tetragonal PbSe2 (space group I4/mcm, No. 140) was studied in r2SCAN, where its density ρ equals 7.41 g/cc, its decomposition energy (negative if stable) equals 43 meV/atom and its cohesive energy equals 3.03 eV atom⁻¹.
Within r2SCAN, tetragonal BaRe2P2 (space group I4/mmm, No. 139) is found to have a total magnetic moment per atom of 0.0 μB/atom.
monoclinic HgSCN (space group C2/m, No. 12) was studied in r2SCAN+D4, where its total (electronic + ionic) dielectric constant equals 9.
Within r2SCAN+rVV10, hexagonal Li2PtF (space group P6_3/mmc, No. 194) is found to have a volume per atom of 11 A^3/atom.